Formula	System	Theory	Remark	ΔE_elec(triplet − singlet) [eV]
gaseous Mo(OMe)4	name: tetramethoxomolybdenum	PBE0-D3(BJ)//ωB97X-D3(BJ)	a ground state's spin is unsure	-0.09
gaseous MoCl4(NEtMe)⁺	singlet, cation of: tetrachloro(ethylmethylamido)molybdenum	PBE0-D3(BJ)//ωB97X-D3(BJ)	the ion is at best metastable	0.42
gaseous Hf(NEtMe)⁺	singlet, cation of: (ethylmethylamido)hafnium	PBE0-D3(BJ)//ωB97X-D3(BJ)	-	0.30
gaseous MoCp(CO)3⁺	singlet, cation of: tricarbonyl(cyclopentadienyl)molybdenum	PBE0-D3(BJ)//ωB97X-D3(BJ)	-	0.17
gaseous TeOF⁻	singlet, anion of: fluorooxotellurium	r2SCAN-D4//ωB97X-D3(BJ)	-	0.25
gaseous Hf(NCO)⁺	singlet, cation of: (isocyanato)hafnium	PBE0-D3(BJ)//ωB97X-D3(BJ)	-	0.23
gaseous PtF⁻	singlet, anion of: platinum monofluoride	ωB97M-V//ωB97X-D3(BJ)	-	0.31
gaseous Zr(OtBu)2	name: bis(tert-butoxo)zirconium	B2GP-PLYP-D3(BJ)//ωB97X-D3(BJ)	-	0.05
gaseous PtBr3⁺	singlet, cation of: platinum tribromide	B2GP-PLYP-D3(BJ)//ωB97X-D3(BJ)	-	0.42
gaseous Ta(NH2)3	name: triamidotantalum	PBE0-D3(BJ)//ωB97X-D3(BJ)	-	0.08
gaseous W(OH)3⁺	singlet, cation of: trihydroxotungsten	B2GP-PLYP-D3(BJ)//ωB97X-D3(BJ)	-	0.40
gaseous BH(NH3)	name: amminehydridoboron	B2GP-PLYP-D3(BJ)//ωB97X-D3(BJ)	a ground state's spin is unsure	0.19
gaseous Ta(NEt2)2⁺	singlet, rearranged, cation of: bis(diethylamido)tantalum	r2SCAN-D4//ωB97X-D3(BJ)	a ground state's spin is unsure	-0.01
gaseous IrMeCl3⁻	singlet, anion of: trichloro(methyl)iridium	ωB97M-V//ωB97X-D3(BJ)	a ground state's spin is unsure	0.01
gaseous TaF2Cl2⁻	singlet, anion of: dichlorodifluorotantalum	PBE0-D3(BJ)//ωB97X-D3(BJ)	-	0.14
gaseous Rh(CO)(PMe3)⁺	singlet, cation of: carbonyl(trimethylphosphine)rhodium	r2SCAN-D4//ωB97X-D3(BJ)	-	0.77
gaseous Pd(hfac)⁺	singlet, cation of: (hexafluoroacetylacetonato)palladium	PBE0-D3(BJ)//ωB97X-D3(BJ)	-	0.40
gaseous Zr(OEt)2	name: diethoxozirconium	PBE0-D3(BJ)//ωB97X-D3(BJ)	a ground state's spin is unsure	-0.01
gaseous Ta(NtBu)(OH)	name: (tert-butylimido)(hydroxo)tantalum	PBE0-D3(BJ)//ωB97X-D3(BJ)	-	0.30
gaseous Se(NH2)⁺	singlet, cation of: amidoselenium	ωB97M-V//ωB97X-D3(BJ)	spin-contaminated	0.21
gaseous SbFBr⁻	singlet, anion of: bromofluoroantimony	r2SCAN-D4//ωB97X-D3(BJ)	a ground state's spin is unsure	-0.08
gaseous PtBr(CO)⁺	singlet, cation of: bromo(carbonyl)platinum	B2GP-PLYP-D3(BJ)//ωB97X-D3(BJ)	-	0.53
gaseous MoCl4(NMe2)⁺	singlet, cation of: tetrachloro(dimethylamido)molybdenum	PBE0-D3(BJ)//ωB97X-D3(BJ)	-	0.37
gaseous Mo(O)Et⁺	singlet, rearranged, cation of: ethyloxomolybdenum	PBE0-D3(BJ)//ωB97X-D3(BJ)	a ground state's spin is unsure	-0.12